| Crystal | Symmetry | System | Theory | Result |
|---|---|---|---|---|
| NaCl-type GaN | - | substitutional Hf on the Ga site (HfGa), sublattice concentration 1/27 | DFT (r2SCAN) | lattice constant a 4.247 Å; mean distance from the doped site to its 6 nearest neighbours 2.168 Å; change in volume per atom 2.125 % |
| AgGa6Sn | P4/mmm | - | DFT (r2SCAN) | lattice constant a 4.278 Å; lattice constant c 8.330 Å |
| HfZrAu2 | P4mm | - | DFT (r2SCAN) | lattice constant a 3.518 Å; lattice constant c 6.336 Å |
| Ba2Se3 | I41md | - | hybrid DFT (HSE06) | lattice constant a 6.212 Å; lattice constant c 16.83 Å; density 5.231 g/cm³; mean distance to the nearest neighbour 2.881 Å; shortest distance between two atoms 2.380 Å |
| delafossite YCuO2 | R-3m | substitutional Co on the Cu site (CoCu), sublattice concentration 1/7 | DFT (r2SCAN) | lattice constant a 3.537 Å; lattice constant c 16.98 Å; mean distance from the doped site to its 2 nearest neighbours 1.802 Å; change in volume per atom 0.127 % |
| M-type GdTaO4 | C2/c | Eu substituting for Gd, 1 in 4 | DFT-PBEsol | lattice constant a 7.001 Å; lattice constant b 11.01 Å; lattice constant c 5.068 Å; mean distance from the doped site to its 8 nearest neighbours 2.393 Å; change in volume per atom 0.170 % |
| Zr3S4Se2 | P-3m1 | - | r2SCAN+D3(BJ) | lattice constant a 3.708 Å; lattice constant c 17.88 Å |
| D03 Cu3Al | - | substitutional Zn on the Cu site (ZnCu) (next to 8 Cu), 4.17% Zn-doped | DFT (r2SCAN) | lattice constant a 5.793 Å; mean distance from the doped site to its 8 nearest neighbours 2.513 Å; change in volume per atom 0.553 % |
| Ba3NiSb2O9 | P-3m1 | - | DFT (r2SCAN) | lattice constant a 5.758 Å; lattice constant c 7.089 Å |
| Fe2PdNi | I4/mmm | - | DFT-PBEsol | lattice constant a 3.617 Å; lattice constant c 7.344 Å |
| Ti2Pt3Zn2 | R-3m | Ga substituting for Zn, 1 in 8 | DFT (r2SCAN) | lattice constant a 4.425 Å; lattice constant c 20.00 Å; mean distance from the doped site to its 11 nearest neighbours 2.840 Å; change in volume per atom 0.272 % |
| CoPtSe4 | P2/m | - | r2SCAN+rVV10 | lattice constant a 5.012 Å; lattice constant b 3.622 Å; lattice constant c 6.302 Å; density 8.274 g/cm³; mean distance to the nearest neighbour 2.395 Å; β of the conventional cell 90.66 ° |
| δ′-NbN | P63/mmc | Re substituting for Nb, 1 in 18 | DFT (r2SCAN) | lattice constant a 2.959 Å; lattice constant c 5.600 Å; mean distance from the doped site to its 6 nearest neighbours 2.151 Å; change in volume per atom -0.382 % |
| SnSi5 | P3m1 | - | DFT (r2SCAN) | lattice constant a 3.956 Å; lattice constant c 19.73 Å |
| modified-fluorite RuO2 | - | substitutional Se on the Ru site (SeRu), 12.5% Se-doped | DFT (r2SCAN) | lattice constant a 4.883 Å; mean distance from the doped site to its 6 nearest neighbours 2.081 Å; change in volume per atom 2.808 % |
| MgCd2Zn3S6 | Cm | - | DFT (r2SCAN) | lattice constant a 14.61 Å; lattice constant b 3.942 Å; lattice constant c 9.483 Å |
| Hf3Zr2C4N | R-3m | - | DFT (r2SCAN) | lattice constant a 3.288 Å; lattice constant c 40.17 Å |
| FeNi4Zn3 | P4/mmm | substitutional Ag on the Ni site (AgNi) (next to 4 Fe, 4 Ni and 4 Zn), 12.5% Ag-doped | DFT (r2SCAN) | lattice constant a 2.653 Å; lattice constant c 13.61 Å; mean distance from the doped site to its 12 nearest neighbours 2.665 Å; change in volume per atom 3.731 % |
| ordered BaSe0.5Te0.5 | R-3m | substitutional Cl on the Te site (ClTe), sublattice concentration 1/7 | DFT (r2SCAN) | lattice constant a 4.804 Å; lattice constant c 23.69 Å; mean distance from the doped site to its 6 nearest neighbours 3.477 Å; change in volume per atom -1.949 % |
| ordered CaSe0.25Te0.75 | Cmmm | substitutional P on the Te site (PTe) (site 2 of 2), 16.7% P-doped | DFT (r2SCAN) | lattice constant a 8.780 Å; lattice constant b 12.40 Å; lattice constant c 4.377 Å; mean distance from the doped site to its 6 nearest neighbours 2.964 Å; change in volume per atom -3.503 % |
| low-pressure Mg3BN3 | - | substitutional Hf on the Mg site (HfMg) (3-fold site), sublattice concentration 1/18 | DFT (r2SCAN) | lattice constant a 3.618 Å; lattice constant c 15.43 Å; mean distance from the doped site to its 3 nearest neighbours 2.068 Å; change in volume per atom 1.017 % |
| ordered In2.5Ga0.5NAs2 | Cm | - | DFT (r2SCAN) | lattice constant a 20.86 Å; lattice constant b 3.970 Å; lattice constant c 7.013 Å; density 5.893 g/cm³; mean distance to the nearest neighbour 2.329 Å; β of the conventional cell 109.4 ° |
| RuPt2Ni2Al5 | P4mm | - | DFT (r2SCAN) | lattice constant a 3.002 Å; lattice constant c 14.56 Å |
| PbSn2ZnS4 | Cm | - | hybrid DFT (HSE06) | lattice constant a 3.979 Å; lattice constant b 6.898 Å; lattice constant c 8.014 Å |
| Mg3Nb6O11 | P-3m1 | substitutional Cu on the Mg site (CuMg) (4-fold site), sublattice concentration 1/6 | DFT (r2SCAN) | lattice constant a 6.049 Å; lattice constant c 7.468 Å; mean distance from the doped site to its 4 nearest neighbours 2.042 Å; change in volume per atom 0.028 % |
| LaCuO3 | R-3c | substitutional Ga on the Cu site (GaCu), sublattice concentration 1/8 | DFT (r2SCAN) | lattice constant a 5.493 Å; lattice constant c 13.21 Å; mean distance from the doped site to its 6 nearest neighbours 1.961 Å; change in volume per atom 0.455 % |
| Pt7Ag6 | R-3m | - | DFT (r2SCAN) | lattice constant a 5.299 Å; lattice constant c 27.37 Å |
| ordered GaSe0.5S0.5 | Pmn21 | - | r2SCAN+D3(BJ) | lattice constant a 3.669 Å; lattice constant b 15.89 Å; lattice constant c 6.349 Å |
| H-type La2Si2O7 | - | substitutional Lu on the La site (LuLa) (site 1 of 4), sublattice concentration 1/8 | hybrid DFT (HSE06) | lattice constant a 6.793 Å; lattice constant b 6.885 Å; lattice constant c 12.50 Å; mean distance from the doped site to its 9 nearest neighbours 2.619 Å; change in volume per atom -0.866 % |
| SrPdCuGe2 | I-4m2 | substitutional Sn on the Ge site (SnGe), sublattice concentration 1/10 | DFT (r2SCAN) | lattice constant a 4.372 Å; lattice constant c 10.26 Å; mean distance from the doped site to its 5 nearest neighbours 2.715 Å; change in volume per atom 2.042 % |
| PdNiAu2Sn4 | P2/m | - | DFT (r2SCAN) | lattice constant a 5.487 Å; lattice constant b 4.151 Å; lattice constant c 7.189 Å |
| Au2CuSn3 | Cmcm | - | DFT (r2SCAN) | lattice constant a 4.232 Å; lattice constant b 22.48 Å; lattice constant c 5.456 Å |